DFT results

Compound; Symmetry; Case; Method; Remark; Result
alpha-BiSeO3Cl; -; neutral F interstitial defect, simulation box of 24 atoms; DFT (PBEsol); -; "theoretical widest gap near the Fermi level 3.290 eV; theoretical gap between filled and empty levels 0.000 eV"
YbFe2Ge2; I4/mmm; (100) surface, 3.9 Å film; r2SCAN meta-GGA; doubtful: it includes the strain energy of another functional's geometry; surface energy 1.41 J/m²
orthorhombic FeIrB; Fdd2; neutral vacancy on the B sublattice, simulation box of 24 atoms; HSE06 hybrid DFT; -; "density of states within about 0.4 eV of the Fermi level 0.283 states/eV per atom; spin polarisation near the Fermi level -37.26 %; net spin moment of the cell 25.88 μB; largest spin moment on one atom 3.378 μB"
orthorhombic In3SbTe2; Immm; (100) facet, t_film = 8.6 Å; r2SCAN meta-GGA; -; work function 4.51 eV